r²SCAN run on rutile GeO2, point defect Au(i) (remark: the spin is unsure; a lower state may be missing) finished: m_loc(Au), q = +2, PAW-sphere projection = 0.45 Bohr magnetons